formula & space group & system & functional & change of the net moment by a vacancy [μB] \\
\hline
K(HF)(H2PO4) & P21/c & neutral O vacancy & DFT-r2SCAN & 0.00 \\